Simulation summary

[r2SCAN+rVV10] initially clean W(110) after adsorption of 10.6 Cl atoms per nm², cell area 0.85 nm² (remark: from a provisional projection): initial-state average ICOHP of the back bonds to W left unbroken, for surface W that gains 2 added Cl neighbors = -2.60 eV, final-state average ICOHP of the unbroken back bonds to W of surface W atoms having 2 added Cl neighbours = -2.38 eV